Computed values

| crystal | system | functional | remark | result |
|---|---|---|---|---|
| SiF₂CH₃ on the Si/Ti-terminated C54 TiSi₂(131) surface (a < b < c setting) | - | r²SCAN+rVV10//rev-vdW-DF2 | the same calculation in rev-vdW-DF2 missed its lab check | ΔE_form (ref. CH₄(g), SiH₄(g), HF(g), H₂(g)) -3.96 eV |
| a shorted capacitor of tetragonal (P4mm) PbTiO3 (001) between RuO2-ended SrRuO3(001) electrodes | 17 cation planes thick, ending in PbO, cubic perovskite SrRuO3 strained to fit the film, abrupt single-domain model, with La in place of all the outermost cations at its top interface, polarized away from the top interface | r²SCAN+rVV10 | not checked against measurements | ε_zz at the film center (relative to bulk at the same in-plane lattice) -1.6 %; average out-of-plane polar displacement of cations relative to anions in the bulk 0.41 angstrom |
| Si(001)–Si₃N₄ interface | N atom (bonded to 3 Si at 1.74 to 1.80 Å; 3.4 Å from the defect's centre; 2.5 Å into the amorphous Si3N4 from the interface) at an N vacancy (charge -1; 3.2 Å into the amorphous Si3N4 from the interface) in a stack | HSE06 ΔSCF | atoms' shifts narrowly missed their lab check; one small model of the interface | N 1s BE shift (reference: mean peak position inside the amorphous Si₃N₄, defect absent) -1.08 eV |
| InP | substitutional Pt on the In site (Pt_In), charge +1, spin 1, about Cs symmetry, nucleus: Pt with 4 P at 2.32 to 2.36 Å, part of the defect and with the most spin | PBEsol on HSE06 geometries | transition-metal guests' couplings missed their lab check; the ground state is unsure; much of the isotropic part may be the PAW potential's error; the orbital term is left out, and may be large | isotropic hyperfine interaction a_iso with platinum-195 -257 MHz |